Computed values

Task: estimate the DFT-r2SCAN result for P2 Pd3 S8 (P$\bar{3}$m1, No. 164).
Answer: conduction band edge slope dE_c/dT at 300 K with fixed lattice parameters -0.25 meV/K, zero-point shift ΔE$_{CBM}$ excluding lattice expansion -50 meV and electron–phonon renormalisation of the conduction band minimum at 300 K with fixed lattice parameters -99 meV

Task: estimate the DFT-r2SCAN result for LiAlCl4 (P21/c).
Answer: lithium phonon band centre 216 1/cm, aluminum phonon band centre 365 1/cm and chlorine phonon band centre 165 1/cm

Task: estimate the r2SCAN and r2SCAN+rVV10 result for Ca8 Sb6 Sr1 (R$\bar{3}$, No. 148).
Answer: static k value 13.8

Q: What does DFT-r2SCAN give for Li1 O4 P1 Rb2 (Cmc2$_1$, No. 36)?
A: The specific heat at constant volume at 298 K is 0.533 kJ/(kg K).

Task: estimate the DFT-PBEsol result for Sc5Co4Si10 (P4/mbm).
Answer: ω$_p$ 2.9 eV, Fermi velocity v$_F$ (rms) 0.33 ×10⁶ m/s, logarithmic average phonon frequency ω$_{log}$ 19 meV, ħω̄_2 24 meV, λ⟨ω²⟩ 310 meV² and phonon energy at which the cumulative electron-phonon coupling λ(ω) reaches half its total 20 meV

Task: estimate the DFT-r2SCAN result for K3GaO3 (C2/m).
Answer: most intense Raman peak 649 1/cm, integrated intensity of the strongest Raman line as a percentage of the total 31, absolute Raman scattering efficiency of the strongest line 36 ×10⁻⁹ per cm per sr, spectrally integrated Raman efficiency (all bands) 120 ×10⁻⁹ per cm per sr and mean ε$_∞$ 2.76

Task: estimate the r2SCAN + SOC result for conduction electrons in Br1 N1 Sr2 (R$\bar{3}$m, No. 166).
Answer: Seebeck coefficient at 600 K and a carrier concentration of 1e+18 cm⁻³ -621 μV K⁻¹, Seebeck coefficient at 600 K and a carrier concentration of 1e+19 cm⁻³ -423 μV K⁻¹, Seebeck coefficient at 600 K and a carrier concentration of 1e+20 cm⁻³ -232 μV K⁻¹ and Seebeck coefficient at 600 K and a carrier concentration of 1e+21 cm⁻³ -83 μV K⁻¹

Q: What does DFT-r2SCAN give for In1 Pb3 Zr5 (P6$_3$/mcm, No. 193)?
A: The Zr RMS displacement per axis at 0 K is 0.038 Å, the In RMS displacement per axis at 0 K is 0.035 Å and the Pb RMS displacement per axis at 0 K is 0.032 Å.

Q: What does DFT-r2SCAN give for Fe1 Ni1 Sb2 Zr2 (R3m, No. 160)?
A: The root-mean-square displacement of zirconium along the c axis at 298 K is 0.063 Å, the rms displacement of Zr perpendicular to c at 298 K is 0.064 Å, the root-mean-square displacement of iron along the c axis at 298 K is 0.064 Å, the rms displacement of Fe perpendicular to c at 298 K is 0.060 Å, the root-mean-square displacement of nickel along the c axis at 298 K is 0.067 Å and the rms displacement of Ni perpendicular to c at 298 K is 0.071 Å.

Task: estimate the DFT-r2SCAN result for Hf7 O16 Ti1 (P1, No. 1).
Answer: hafnium phonon band centre 163 1/cm, titanium phonon band centre 290 1/cm and oxygen phonon band centre 465 1/cm

Q: What does DFT-HSE06 give for Br3 Cs1 Hg1 (P3$_1$21, No. 152)?
A: The electronic part of the relative permittivity (ε$_{el}$) is 3.78, the optical refractive index is 1.95, the n$_{max}$ − n$_{min}$ is 0.046, the R (below E$_g$) is 0.103 and the clamped-ion polarisability is 20.6 Å³ per formula unit.

Q: What does r2SCAN+U give for O5 Si1 V2 (Fddd, No. 70)?
A: The percent expansion of the a axis for 1% volume expansion is 0.20, the percent change in lattice parameter b per 1% change in volume is 0.27 and the linear strain along c (%) per 1% increase in volume is 0.53.

Task: estimate the DFT-HSE06 result for O 1s core electrons in Ir1 O6 Sr3 Zn1 (C2/c, No. 15).
Answer: binding energy below the valence band edge 527.86 eV

Task: estimate the r2SCAN + SOC result for holes in As1 S3 Sb1 (Pnma, No. 62).
Answer: Seebeck coefficient at 900 K and a carrier concentration of 1e+18 cm⁻³ 748 μV K⁻¹, Seebeck coefficient at 900 K and a carrier concentration of 1e+19 cm⁻³ 553 μV K⁻¹, Seebeck coefficient at 900 K and a carrier concentration of 1e+20 cm⁻³ 356 μV K⁻¹ and Seebeck coefficient at 900 K and a carrier concentration of 1e+21 cm⁻³ 166 μV K⁻¹

Q: What does DFT-r2SCAN give for O7 Ta2 Th1 (C2/m, No. 12) (at 300 K)?
A: The median group speed of heat-carrying modes in the direction of poorest heat conduction is 2.2 km/s and the median lifetime of heat-carrying phonons along the direction of lowest thermal conductivity is 4.2 ps.

Task: estimate the DFT-r2SCAN result for Cu6 Ga1 O8 (Fm$\bar{3}$m, No. 225).
Answer: mean atomic volume 12.2 Å3/atom

Q: What does DFT-r2SCAN give for O5 Sc2 Si1 (I4$_1$/amd, No. 141) (at 300 K)?
A: The κ$_L$ along a in a single 100 nm grain is 8.9 W/(m·K), the κ$_L$ along b in a single 100 nm grain is 8.9 W/(m·K) and the c-axis lattice thermal conductivity of a single 100 nm grain is 3.7 W/(m·K).

Task: estimate the r2SCAN + SOC result for Ca5Al2Sb6 (Pbam) (remark: The undoped crystal's own electrons and holes change the coefficient by 10 μV/K or more up to 10¹⁹ per cm³ at 600 K and up to 10²⁰ at 900 K, and the second set's often at heavier doping and lower temperature too. Those values hang on the gap, and on giving electrons and holes the same relaxation time. r2SCAN usually makes a gap too narrow. HSE06 gives these bands a gap of 0.55 eV).
Answer: σ/τ at zero doping and T = 300 K 0.0058 ×10¹⁸ per Ω m s, σ/τ at zero doping and T = 600 K 0.36 ×10¹⁸ per Ω m s and σ/τ at zero doping and T = 900 K 1.6 ×10¹⁸ per Ω m s

Q: What does DFT-r2SCAN give for Cu2 S1 Si1 Te3 Zn1 (Cm, No. 8)?
A: The specific heat at constant volume at 298 K is 0.293 kJ/(kg K).

Q: What does DFT-HSE06 give for Ba1 Cu1 La1 Te3 (Pnma, No. 62)?
A: The electronic part of the relative permittivity (ε$_{el}$) is 7.32, the optical refractive index is 2.71, the n$_{max}$ − n$_{min}$ is 0.153, the R (below E$_g$) is 0.212 and the clamped-ion polarisability is 32.2 Å³ per formula unit.

Q: What does DFT-r2SCAN give for AgZnPO4 (P21/c)?
A: The rms vibrational amplitude of P in the a direction at 298 K is 0.098 Å, the root mean square displacement (RMSD) of P along the crystallographic b axis at 298 K is 0.094 Å, the root-mean-square displacement of phosphorus along the c axis at 298 K is 0.098 Å, the rms vibrational amplitude of O in the a direction at 298 K is 0.132 Å, the root mean square displacement (RMSD) of O along the crystallographic b axis at 298 K is 0.131 Å and the root-mean-square displacement of oxygen along the c axis at 298 K is 0.128 Å.

Q: What does r2SCAN+U give for MnO2 (Fd-3m) (at 300 K)?
A: The frequency at 50% cumulative lattice thermal conductivity for 100 nm grains is 136 1/cm and the frequency at 90% cumulative lattice thermal conductivity for 100 nm grains is 328 1/cm.

Task: estimate the r2SCAN+rVV10 result for Mn2 Pt1 Se6 (C2/m, No. 12) (remark: without LO-TO splitting).
Answer: highest Γ-point phonon frequency 296 1/cm

Q: What does r2SCAN + SOC give for As1 Bi3 Se3 (P2$_1$/m, No. 11) (remark: The undoped crystal's own electrons and holes change the coefficient by 10 μV/K or more up to 10¹⁹ per cm³ at 300 K, up to 10²⁰ at 600 K and up to 10²⁰ at 900 K, and the second set's often at heavier doping and lower temperature too. Those values, of which some even have their sign reversed, hang on the gap, and on giving electrons and holes the same relaxation time. r2SCAN usually makes a gap too narrow. HSE06 gives these bands a gap of 0.04 eV)?
A: The electrical conductivity per relaxation time σ/τ of the undoped material in its most conductive direction at 300 K is 2.0 ×10¹⁸ per Ω m s, the electrical conductivity per relaxation time σ/τ of the undoped material in its most conductive direction at 600 K is 7.4 ×10¹⁸ per Ω m s, the electrical conductivity per relaxation time σ/τ of the undoped material in its most conductive direction at 900 K is 14 ×10¹⁸ per Ω m s, the σ$_2$/τ (undoped, 300 K) is 0.58 ×10¹⁸ per Ω m s, the σ$_2$/τ (undoped, 600 K) is 3.1 ×10¹⁸ per Ω m s and the σ$_2$/τ (undoped, 900 K) is 8.0 ×10¹⁸ per Ω m s.